DFT results

interstitial hydrogen near the GeO2/Ge(001) heterointerface, 0.3 Å from interface 1 in a-GeO2, bonded to 1 O for q = +1 and to 1 Ge for q = -1 by DFT-HSE06 (remark: one site in one model; one charge is only metastable; includes a wider rearrangement of the stack; the H stays a proton, with its electrons on the stack's own atoms; not converged with the cell's size; this method missed its lab check) → trap energy ET − EV for the 0/-1 transition, with respect to the a-GeO2 valence band 3.46 eV, (0/-1) charge transition level below the CBM of amorphous GeO2 1.73 eV